Simulation summary

Formula, Space group, System, Theory, Volume [Å³ per atom]
W4S5Se3, "Pm, monoclinic", +1% (001) biaxial strain, r2SCAN+D3(BJ), 19.3
MgZn2In2O6, R3m, +2.4% biaxial strain in the (0001) plane, GGA-PBEsol, 13.1
Pb2Sn8Se5Te5, Cm, -0.8% biaxial strain in the (001) plane, LDA, 28.3
ZrWTe8, P422, -, GGA-PBE, 30.7